formula & space group & case & lab value & theory & remark & result \\
\hline
Hf3MoAs6 & Pmc21 & - & - & r²SCAN+rVV10 & - & density 9.92 g/cm³; energy above competing phases 83 meV/atom; cohesive energy 5.19 eV/atom; states at Fermi level 0.29 per eV per atom \\
Y$_2$TiN$_2$ & P2$_1$/m & - & - & DFT (r2SCAN) & - & density 5.33 g/cm³; energy above competing phases 93 meV/atom; cohesive energy 6.02 eV/atom; states at Fermi level 0.38 per eV per atom \\
BiFeO$_4$ & I4$_1$md & - & - & hybrid DFT (HSE06) & - & largest atomic moment 4.04 μB; magnetisation 0.00 T; lead of parallel spins over the best other order -90 meV per magnetic atom \\
NiSnSb2S6 & P21 & - & - & r²SCAN+rVV10 & - & calculated band gap 0.94 eV \\
Fe$_6$GaH & R-3 & - & - & DFT (PBEsol) & - & formation energy 0.01 eV/atom \\
TaIr$_2$ & Immm & spin-paired calculation & - & DFT (r2SCAN) & - & volume 15.3 Å³/atom \\
V$_8$Rh & I4/mmm & - & - & DFT (r2SCAN) & the magnetic order is undecided & magnetic moment 0.05 μB/atom \\
TaVMn4 & F-43m & - & - & DFT (r2SCAN) & - & largest atomic moment 2.48 μB; magnetisation 0.00 T; size of the spin polarisation at Fermi level 0.00 % \\
SrCu4O3 & Pbcn & - & - & DFT (r2SCAN) & - & density 5.81 g/cm³; energy above competing phases 37 meV/atom; cohesive energy 4.36 eV/atom \\
Mn$_{11}$CoGe$_4$ & Pmm2 & (011) slab & - & DFT (r2SCAN) & - & surface energy 1.15 J/m2 \\
Cu$_2$ZnSiTe$_4$ & Pmn2$_1$ & - & Cu2ZnSiTe4 (tetragonal): density 5.795 g/cm³ (from X-ray cell) & r²SCAN+rVV10 & - & density 5.80 g/cm³; cohesive energy 3.30 eV/atom \\
Rb$_4$MgTi$_4$Te$_9$ & R3m & - & - & DFT (r2SCAN) & - & density 4.82 g/cm³; energy above competing phases 64 meV/atom; cohesive energy 3.44 eV/atom; states at Fermi level 0.11 per eV per atom \\
In$_3$O$_5$ & P1 & - & - & DFT (r2SCAN) & - & formation energy -1.62 eV/atom \\
Sr2RhSe3F & P21/c & - & - & DFT (r2SCAN) & - & density 5.22 g/cm³; energy above competing phases 221 meV/atom; cohesive energy 4.39 eV/atom \\
Cu$_2$RuO$_5$ & P2/m & - & - & DFT (r2SCAN) & - & magnetic moment 0.00 μB/atom \\
BaSrZr$_2$O$_6$ & Imm2 & - & - & hybrid DFT (HSE06) & - & calculated band gap 5.02 eV \\